DFT results

Within r²SCAN+rVV10, the reaction Hf(NEtMe)4 → C12H31HfN4* + H* (by C-H scission; Hf(NEtMe)4 = tetrakis(ethylmethylamido)hafnium) at a full inhibitor layer of 3-hexyne (bound by hexyne → C6H9* + ½ H2; 3.2 per nm²), less one molecule per cell, on bare Ru(0001) (1.57 nm² cell) (remark: an unconfirmed saddle) is found to have a Bader charge of the reacting Ru atom at the transition state of 0.03 e, a Bader charge of the reacting C atom at the transition state of 0.62 e and a Bader charge of the reacting H atom at the transition state of -0.21 e.